Mo growth on Mo(110) by thermal ALD, half-cycle A: MoOCl₃, half-cycle B: (CH₃)₃CNH₂, doses: 10 Pa for 2 s then 100 Pa for 10 s, with 5 s purges by a mean-field microkinetic model on rev-vdW-DF2 (worse than guessing on published processes) (remark: this model missed its lab check; saturation is unsure, as dense layers rebuild the surface; by-products leave only because the model's crowding weakens their binding; unlimited, CVD-like growth from an endless supply of gas) => net areal density of Mo atoms added per cycle at 400 °C 0.18 atoms/nm²
MoF₆/Si₂H₆ thermal ALD process for MoSi₂ on Si-terminated hexagonal MoSi₂(10-11), doses: 10 Pa for 2 s then 100 Pa for 10 s, with 5 s purges by a mean-field microkinetic model on r2SCAN+rVV10//rev-vdW-DF2 (worse than guessing on published processes) (remark: this model missed its lab check; some by-products' volatility is assumed; saturation is unsure, as dense layers rebuild the surface; self-limited growth, off the film's composition) => net areal density of Mo atoms added per cycle at 100 °C 0.45 atoms/nm², net areal density of Si atoms added per cycle at 100 °C 0.27 atoms/nm²